First-principles data

When tetragonal ordered Sr0.5Ca0.5O(101) [I4_1/amd] (outermost layer SrO, subsurface CaO) is calculated with r²SCAN, the outer atoms move out from slab middle (O) is -0.15 Å and the outer atoms move out from slab middle (Sr) is 0.01 Å.
When monoclinic Ag3Rh(PO4)2(001) [C2/m] (outermost layer a half-occupied layer of Ag, subsurface O) is calculated with r²SCAN, the outer atoms move out from slab middle (Ag) is -0.35 Å.
When tetragonal Mn2AlB2(100) [P4/mbm] (outermost layer Mn, subsurface B) is calculated with r²SCAN, the outer atoms move out from slab middle (Mn) is 0.18 Å.
We ran r²SCAN on orthorhombic ScPdSi(101) [Pnma] (outermost layer ScSi, subsurface Sc) and found that its outer atoms move out from slab middle (Sc) is -0.12 Å and its outer atoms move out from slab middle (Si) is -0.26 Å.
When the (121) surface of MnIr4 [I4/m] (ending in MnIr4 over MnIr4) is calculated with r²SCAN, the outer atoms move out from slab middle (Ir) is -0.07 Å and the outer atoms move out from slab middle (Mn) is 0.14 Å.
When tetragonal CoPdP(100) [P4/nmm] (outermost layer CoPdP, subsurface CoPdP) is calculated with r²SCAN, the outer atoms move out from slab middle (Co) is -0.05 Å, the outer atoms move out from slab middle (Pd) is -0.27 Å and the outer atoms move out from slab middle (P) is 0.03 Å.
When the (100) surface of gudmundite (FeSbS) (outermost layer Sb, subsurface Fe) is calculated with r²SCAN, the outer atoms move out from slab middle (Sb) is 0.03 Å.
We ran r²SCAN on hexagonal ErCuSn(20-21) [P6_3/mmc] (outermost layer a half-occupied layer of Er, subsurface Sn) and found that its outer atoms move out from slab middle (Er) is -0.46 Å.
When rhombohedral LiZr2(AsO4)3(01-12) [R-3c] (outermost layer a half-occupied layer of Li, subsurface O) is calculated with r²SCAN, the outer atoms move out from slab middle (Li) is -0.88 Å.
We ran r²SCAN on monoclinic Ni3Pd7(11-2) [C2/m] (outermost layer Ni3Pd7, subsurface Ni3Pd7) and found that its outer atoms move out from slab middle (Pd) is 0.00 Å and its outer atoms move out from slab middle (Ni) is -0.11 Å.
We ran r²SCAN on M-GdTaO4(110) (outermost layer GdO, subsurface O) and found that its outer atoms move out from slab middle (O) is 0.15 Å and its outer atoms move out from slab middle (Gd) is -0.29 Å.
We ran r²SCAN on hexagonal YZnGa(10-10) [P6_3/mmc] (outermost layer a half-occupied layer of Y, subsurface ZnGa) and found that its outer atoms move out from slab middle (Y) is -0.26 Å.
When the (100) surface of tetragonal Y2MnO4(AsO4) [I-4m2] (outermost layer 2 O, subsurface Y2MnO4As) is calculated with r2SCAN+U, the outer atoms move out from slab middle (O) is -0.01 Å.
When monoclinic Ca3LaIr(001) [C2/m] (outermost layer Ca, subsurface La) is calculated with r²SCAN, the outer atoms move out from slab middle (Ca) is 0.12 Å.
When triclinic Ag(AsF6)2(100) [P-1] (outermost layer F, subsurface 2 F) is calculated with r2SCAN+rVV10, the outer atoms move out from slab middle (F) is 0.04 Å.
When orthorhombic LaAgIn2(110) [Cmcm] (outermost layer La, subsurface Ag) is calculated with r²SCAN, the outer atoms move out from slab middle (La) is -0.26 Å.
We ran r²SCAN on palmierite-type Ba3Nb2O8(10-11) (outermost layer a half-occupied layer of Ba, subsurface Ba and O) and found that its outer atoms move out from slab middle (Ba) is -0.58 Å.
We ran r²SCAN on monoclinic CsYMo2O8(10-1) [P2/c] (outermost layer a half-occupied layer of O, subsurface O) and found that its outer atoms move out from slab middle (O) is 0.27 Å.
When monoclinic La5Au2(100) [C2/c] (outermost layer a half-occupied layer of La, subsurface La and Au) is calculated with r²SCAN, the outer atoms move out from slab middle (La) is -0.88 Å.
When monoclinic Ga2Al3O8(111) [C2/m] (outermost layer O, subsurface O and Al) is calculated with r²SCAN, the outer atoms move out from slab middle (O) is -0.09 Å.
When monoclinic Mg2Pd4Ga3(113) [C2/m] (outermost layer Mg2Pd4Ga3, subsurface Mg2Pd4Ga3) is calculated with r²SCAN, the outer atoms move out from slab middle (Pd) is -0.17 Å.
When monoclinic Mg3Hf2ZrN6(111) [C2/m] (outermost layer MgHfN2, subsurface MgZrN2) is calculated with r²SCAN, the outer atoms move out from slab middle (N) is -0.04 Å, the outer atoms move out from slab middle (Mg) is -0.13 Å and the outer atoms move out from slab middle (Hf) is -0.15 Å.
We ran r²SCAN on tetragonal FeCo3Ga4(001) [P4/mmm] (outermost layer a half-occupied layer of Fe, subsurface Ga) and found that its outer atoms move out from slab middle (Fe) is -0.18 Å.
When monoclinic Ti2FeSi2(001) [C2/m] (outermost layer Ti, subsurface Si) is calculated with r²SCAN, the outer atoms move out from slab middle (Ti) is -0.17 Å.